Calculated properties

According to r²SCAN, Ti$_3$Tc$_2$In (space group P4/mmm, No. 123) has a formation energy per atom of -0.52 eV/atom.
At the GGA-PBEsol level, Zr3C2 (space group R-3m) shows a formation energy per atom of -0.79 eV/atom.
At the r²SCAN level, ErCd$_3$ (space group Cmcm, No. 63) shows a formation energy per atom of -0.31 eV/atom.
At the r²SCAN level, Pd$_5$Bi$_2$ (space group C2/m, No. 12) shows a formation energy per atom of -0.26 eV/atom.